DFT results

rMS-RPBEl predicts that a substitutional Au impurity at the Sn site (Au_Sn) in Sn1 Ti2 (P6_3/mmc) (1 of 12 replaced) has a DOS near EF (about ±0.4 eV) of 0.937 states/eV per atom.

r2SCAN+D3(BJ) gives a substitutional Zn impurity at the Al site (Zn_Al) in A15 Mo3Al (Pm-3n) (1 of 8 replaced) a DOS near EF (about ±0.4 eV) of 0.401 states/eV per atom.